{"compound": "stack of two WSSe monolayers with opposing dipoles (S-W-Se/Se-W-S) in the AbA BcB arrangement", "system": "under a vertical pressure of 8 GPa, sites lettered from the bottom, anions in capitals", "method": "HSE06 on r2SCAN+rVV10 geometries", "remark": "not checked against measurements", "splitting of the top two valence bands at K [meV]": 149, "mean electrostatic potential at the upper layer's atoms minus the lower's [mV]": -103.7}